Calculated properties

We ran rev-vdW-DF2 on germanium phosphide in R3̄m (on the lattice of SiP) and found that its density of states within about 0.2 eV of the Fermi level is 0.077 states/eV per atom.
When Co₂PdPt₅ in I4/mmm (-1.2% uniaxial strain along [001]) is calculated with MACE-MPA-0 (machine-learned potential), the volume is 14.6 Å³ per atom.
When Hg3Cd5S5Se3 in P3m1 (on the lattice of Hg3Zn5S5Se3) is calculated with HSE06, the calculated smallest direct gap is 1.023 eV.
When Hf₂SnPtSe₈ in P2/m (+2.4% uniaxial strain along [100], other dimensions held) is calculated with r2SCAN+D3(BJ), the lowest optical phonon at the zone centre (negative if imaginary) is -48.42 cm⁻¹.
We ran PBEsol on Cr₃B₄ in Immm and found that its density of states within about 0.2 eV of the Fermi level is 0.643 states/eV per atom.
We ran PET-MAD-S 1.6 (machine-learned potential) on FrK₂I₂Br in Cm and found that its volume is 47.1 Å³ per atom.
We ran PBEsol on Ag₄Si in Cmmm and found that its density of states within about 0.2 eV of the Fermi level is 0.333 states/eV per atom, its shear modulus (Hill average) is 33.11 GPa, its Young's modulus (Hill average) is 90.16 GPa, its Drude plasma energy (mean over directions) is 7.246 eV, its resistivity times mean free path, ρλ (mean over directions) is 9.985 10⁻¹⁶ Ω m² and its Poisson's ratio (Hill average) is 0.361.
We ran PBEsol on Hf2IrNi3 in R-3m and found that its longitudinal speed of sound in a polycrystal is 4.981 km/s, its transverse speed of sound in a polycrystal is 2.668 km/s and its elastic Debye temperature is 367.5 K.
We ran r²SCAN on La₂FeAlO₆ in I4/m (+1.5% biaxial strain in the (001) plane) (remark: not the ground state) and found that its mean in-plane stress, positive in tension is 4.476 GPa.
We ran r²SCAN on Zn₆TiO₈ in Fm3̄m (+0.75% uniaxial strain along [111]) and found that its lowest optical phonon at the zone centre (negative if imaginary) is 60.09 cm⁻¹, its mean electronic relative permittivity is 4.712, its long-wavelength refractive index (mean over directions) is 2.171 and its birefringence (extraordinary less ordinary index) is 0.008.
When ordered Ta₀.₇₅Nb₀.₂₅W₀.₅Mo₀.₅ in I4mm is calculated with WC, the density of states within about 0.4 eV of the Fermi level is 0.741 states/eV per atom.
When TaNb2Mo2Rh in I4mm is calculated with r2SCAN+SOC, the energy of formation is -0.26 eV per atom.